Calculated properties

KNbO3 perovskite, (111) film, ε_biax = +2%, Cm, pseudocubic axes ordered a ≤ b ≤ c / PBEsol (remark: not checked against measurements) / mean polar off-centring of niobium along the a axis 0.126 Å / b component of the average Nb polar displacement 0.125 Å / mean Nb polar displacement ⟨uc⟩ 0.125 Å
H interstitial in 4:1:1 (In:Ga:Sn) amorphous In-Ga-Sn oxide, EF at the CBM, referenced to ½H2 / DD-PBE0 (remark: a learned potential made the glass; the activation energy is too high, to judge by measurements on In-Ga-Zn oxides) / standard deviation over samples of the lowest formation energy plus long-range migration barrier, charge +1 0.07 eV
Al(CH3)2Cl* → Al(CH3)2* + Cl* elementary reaction on Al-terminated RuAl ((100) facet) with an Cl precoverage of 5.6 per nm², cell cross-section 1.07 nm^2 / rev-vdW-DF2 (remark: this method missed its lab check on clean surfaces' barriers; the search may have missed a lower arrangement of the layer; only an estimate, as no saddle converged) / forward activation barrier from the adsorbed reactant 1.08 eV / ETS(covered) − ETS(clean), both relative to the gas phase 0.58 eV
diffusion of the pair of substitutional B and a vacancy on Si sites along the (101) twin boundary in MnP-type NiSi / PBEsol (remark: not checked against measurements) / ΔEm ([010]) 1.24 eV / ΔEm ([-101]) 1.61 eV / lowest activation energy for migration along the boundary minus that in the bulk 0.32 eV / migration barrier in the easiest direction minus the bulk's, plus the segregation energy 0.26 eV
amorphous indium gallium zinc oxide with an atomic ratio of In:Ga:Zn = 1:3:6, O atom (bonded to 1 Ga and 3 Zn; 2.68 Å from the defect) at interstitial H (charge +1; as a hydroxyl; nearest metals Zn at 2.3 Å, Zn at 2.4 Å, Zn at 2.5 Å, Ga at 2.8 Å and Zn at 2.8 Å) / r²SCAN (remark: such values missed their lab check; a learned potential made the glass) / electric quadrupole coupling constant C_Q of the O-17 nucleus 2.12 MHz / asymmetry ηQ of the quadrupole coupling tensor 0.76
amorphous indium gallium zinc oxide with an atomic ratio of In:Ga:Zn = 1:3:2, Zn atom (bonded to 4 O; 3.63 Å from the defect) at an O vacancy (charge +2; the missing O was bonded to 1 In, 1 Ga and 2 Zn; nearest metals Ga at 2.0 Å, Zn at 2.1 Å, Zn at 2.5 Å, In at 2.7 Å and Ga at 3.5 Å) / LAK on r2SCAN geometries (remark: such values missed their lab check; a learned potential made the glass; includes a lasting rearrangement of the glass) / ⁶⁷Zn quadrupolar coupling constant C_Q 22.9 MHz
reconstructed F-terminated a-SiO2 surface, one impact of a neutral 50 eV Ar atom, incident at 30° from the normal, on a line that passes 1.22 Å from F at the top and 0.88 Å from O 3.1 Å below the top, slab at 0 K, depths below the host's highest atom, negative above it / r2SCAN molecular dynamics (remark: one trajectory, not a mean; a learned potential made the glass) / increase in potential energy at t = 0.8 fs -0.01 eV / increase in potential energy at t = 5 fs 0.11 eV / increase in potential energy at t = 9.2 fs 1.18 eV / increase in potential energy at t = 13.5 fs 5.68 eV / increase in potential energy at t = 18.2 fs 8.26 eV / increase in potential energy at t = 23 fs 5.58 eV
GaN, complex of zinc on the gallium site and arsenic on the nitrogen site (Zn_{Ga}–As_{N}), charge 0, spin 1/2, about Cs symmetry, nucleus: Ga with 4 N at 1.93 to 1.95 Å, 5.0 Å from the atom with the most spin, mean of 2 alike / DD-PBE0 on HSE06 geometries (remark: the isotropic part lacks core polarization) / A_iso(⁶⁹Ga) 11.0 MHz / dipolar hyperfine coupling T(⁶⁹Ga) (A∥ = A_iso + 2T) 2.09 MHz
ZnTe, gallium on the zinc site (Ga_{Zn}), +1 charge state, excluding phonon scattering by free carriers / PBEsol (partly with r2SCAN force constants) + T-matrix and Boltzmann transport (remark: the same calculation in r2SCAN missed its lab check on dopants that give free carriers; the defect's scattering is probably a little low) / kL (300 K, defect conc. 1e17 cm⁻³) 21.6 W/m-K / 300 K lattice thermal conductivity at a defect density of 1E18 cm-3 21.6 W/m-K / lattice thermal conductivity at 300 K for a defect concentration of 1 × 10¹⁹ cm⁻³ 21.5 W/m-K / lattice thermal conductivity at 300 K for a defect concentration of 1 × 10²⁰ cm⁻³ 20.5 W/m-K / κph (T = 300 K, n_def = 1 × 10²¹ cm⁻³) 14.8 W/m-K
tetragonal Ta4N5 (I4/m), migration of the boron interstitial, in the (001) plane, where transport is slowest / PBEsol + harmonic transition-state theory on rescaled r2SCAN geometries and vibrations (remark: not checked against measurements; the barrier for three-dimensional diffusion is at rougher settings; one hop wasn't confirmed by a DFT saddle, so a barrier may be higher; a lower path may have been missed; most of the impurity would be trapped at vacancies, so a measured diffusivity would be lower) / log10 diffusivity (m²/s, T = 100 °C) -55.8 / log10 diffusivity (m²/s, T = 400 °C) -33.7 / log10 diffusivity (m²/s, T = 800 °C) -23.5 / apparent activation energy of the diffusion coefficient at 400 °C 3.67 eV / common logarithm of the diffusion frequency factor D₀ in m²/s at 400 °C -6.2
the aqueous cleavage of the Si-N bond of SiF2-NH in the ring SiF2NH(SiH2NH) (a cluster model of silicon nitride) by water, 3 further explicit waters, in pure water, associative path / r2SCAN-D4/SMD//B3LYP-D4 (remark: this method missed its lab check; the change with temperature is unreliable; ωB97M-V's Si-N barriers are far below those from measured etch rates) / log10 of the pseudo-first-order Eyring rate constant per bond in s⁻¹ at 80 °C in pure water 8.2 / log10 of the pseudo-first-order Eyring rate constant per bond in s⁻¹ at 160 °C in pure water 7.7
clean MgO(100), Cl atom (in Cl3Ti; bonded to Ti; Cl-Ti 2.27 Å) of the adsorbed product of the step TiCl4 → TiCl3* + Cl*, 0.71 nm⁻² coverage / PBEsol ΔSCF on r2SCAN+rVV10 geometries (remark: not checked against measurements; the product may have lower forms) / Cl 2p3/2 BE shift (reference: Cl attached to Ti in TiCl4 vapor) -3.27 eV
gaseous TiCl3(O2CH), name: trichloro(formato)titanium / CCSD(T)//ωB97X-D3(BJ) (remark: not checked against measurements) / vertical ionization energy 11.42 eV / adiabatic ionization energy (rearranged cation) 10.80 eV
amorphous indium gallium zinc oxide with an atomic ratio of In:Ga:Zn = 2:1:3, O atom (neighbours Zn at 1.89 Å (which has 3 O), Zn at 1.89 Å (4 O), In at 2.00 Å (5 O); 2.52 Å from the defect) at an O vacancy holding one H (charge -1; as H on metal; the missing O was bonded to 2 In and 2 Zn; nearest metals Zn at 1.7 Å, In at 1.8 Å, Zn at 2.0 Å, In at 2.4 Å and In at 3.5 Å) / LAK ΔSCF on r2SCAN geometries (remark: not checked against measurements; a learned potential made the glass; it may ionize in a larger cell; metals trap two of the electrons, and in HSE06 such forms are almost never as stable as charge +1; without the cell's charged background, about 0.2 eV higher per unit of positive charge) / oxygen 1s core-level binding energy minus its mean value in the film without defects -0.56 eV
otherwise H-terminated 4H-SiC(000-1) with bilayer steps, reaction Si2H6(g) → SiH3* + SiH3* (dissociative adsorption; SiH3 goes to the C atom and SiH3 to the Si atom) at an atom of a step's edge and the lower terrace's nearest (bare Si and bare C), periodic surface cell, 2.62 nm² / r2SCAN+rVV10 / Si–C distance for the bond formed in the reaction, in the product 1.89 Å / Si-Si bond length of the newly formed bond in the product 2.40 Å
amorphous indium gallium zinc oxide with an atomic ratio of In:Ga:Zn = 1:4:1, O atom (bonded to 2 Ga and 2 Zn at 1.93 to 2.15 Å), non-defective cell, melt-quench realization 5 / HSE06 on r2SCAN geometries (remark: such values missed their lab check; a learned potential made the glass) / electric quadrupole coupling constant C_Q of the O-17 nucleus -2.03 MHz
W at the coherent interface of Ir(111) with Ru(0001), one solute atom per 0.77 nm², matched at 1:1 surface cells, rotated by 0°, Ru strained by 0.5% and 0.5% / r²SCAN (remark: this method missed its lab check; an idealized interface, with no sites tried inside the Ru; the conductor would break within itself first) / change in Griffith work of interfacial separation per solute atom (Rice-Wang, negative if embrittling), solute on the iridium fracture surface -0.53 eV / change in work of separation per unit area (solute on the Ir fracture surface) -0.11 J m⁻²
InP, complex of a phosphorus-on-indium antisite defect and a phosphorus-on-indium antisite defect (P_{In}–P_{In}), charge +2, Cs symmetry, local vibrational mode: the 9th highest of 12 found about its light atoms, in a phonon gap / r²SCAN (remark: the defect has a further local mode, which wasn't calculated; further local modes may be missing; may depend on the cell's size and k-points) / proportion of the vibrational mode's kinetic energy localised on the phosphorus neighbour with the greater share among the 2 at 2.29 Å from the defect's phosphorus 0.03 / fraction of the mode's kinetic energy on a P atom 2.29 Å from the defect P (smaller fraction of 2 such atoms) 0.03 / fractional contribution to the mode kinetic energy from one P neighbor 2.28 Å from the defect's P 0.02 / deviation of the mode displacement from a ⟨110⟩ axis for the defect P farther from its nearest P 2 degrees
amorphous In-Ga-Zn oxide (In:Ga:Zn = 10:1:1), In atom (bonded to 5 O; 2.67 Å from the defect) at interstitial H (charge -1; as a hydroxyl; nearest metals In at 2.3 Å, Zn at 2.4 Å, In at 2.5 Å, In at 2.7 Å and In at 2.9 Å) / HSE06 on r2SCAN geometries (remark: such values missed their lab check, which had only other elements; a learned potential made the glass; it may ionize in a larger cell; metals trap two of the electrons, and in HSE06 such forms are almost never as stable as charge +1; includes a lasting rearrangement of the glass) / ¹¹⁵In nuclear quadrupole coupling constant (C_Q) 159 MHz
baddeleyite-type HfO2, iridium interstitial defect (Ir_{i}), charge +2, spin 1/2, about Ci symmetry, nucleus: Ir with 4 O at 2.01 to 2.03 Å and 2 Hf at 2.58 Å, part of the defect and with the most spin / PBEsol on HSE06 geometries (remark: transition-metal guests' couplings missed their lab check; much of the isotropic part may be the PAW potential's error; the PAW potential made test molecules' isotropic parts too large; the orbital term is left out, and may be large; the isotropic part lacks core polarization) / ¹⁹³Ir isotropic hyperfine coupling constant A_iso 297 MHz
amorphous In-Ga-O with In:Ga = 2:1, In atom (bonded to 7 O; to 6 O without the defect; 3.25 Å from the defect) at interstitial H (charge -1; as a hydroxyl; nearest metals Ga at 2.6 Å, In at 2.7 Å, In at 2.7 Å, In at 2.8 Å and Ga at 3.0 Å) / LAK on r2SCAN geometries (remark: such values missed their lab check, which had only other elements; a learned potential made the glass; it may ionize in a larger cell; metals trap two of the electrons, and in HSE06 such forms are almost never as stable as charge +1) / ¹¹⁵In nuclear quadrupole coupling constant (C_Q) -220 MHz
hydroxylated α-Al2O3(0001) with 15.3 bridge-bonded OH per nm², after HCl adsorption of 2.9 per nm², removal of one surface atom as AlCl3(g), 1.37 nm^2 surface supercell / RPBE//r2SCAN+rVV10 (remark: not checked against measurements; an upper bound) / lowest removal energy found among the sites, with any ligands supplied by the surface 2.42 eV
Mn at the Σ3(111)[1-10] coherent twin boundary in fcc Ir, 1.3 solute atoms/nm² / PBEsol (remark: the same calculation in r2SCAN missed its lab check) / segregation energy at the most stable site, relative to the most stable site in bulk Ir (negative = bound) -0.10 eV
dimerized Si(100) (2×1) with a monolayer of H, one on each dimer atom, F atom (bonded to Si of the surface; one of 2 alike) of reacted SF4 (split into F2S (on Si) and 2 × F (on Si)), 0.85 nm⁻² coverage / r2SCAN ΔSCF on r2SCAN+rVV10 geometries (remark: not checked against measurements; other products may be lower) / core-level F 1s binding-energy shift relative to F bonded to S in gaseous SF4, a mean over 4 such atoms -3.71 eV / F 1s CLS, initial-state component, relative to F bonded to S in SF4(g), 4-atom mean -1.98 eV / final-state component of the F 1s core-level shift (CLS) vs. F bonded to S in gas-phase SF4, mean of 4 such atoms -1.73 eV